DFT results

low-density amorphous structure of InGaZnO4 at 5.24 grams per cubic centimetre, O atom (bonded to 1 In, 1 Ga and 1 Zn at 1.83 to 2.19 Å), sample 7, generated by quenching, no defect introduced / HSE06 on r2SCAN geometries (remark: such values missed their lab check; a learned potential made the glass) / C_Q(¹⁷O) 5.50 MHz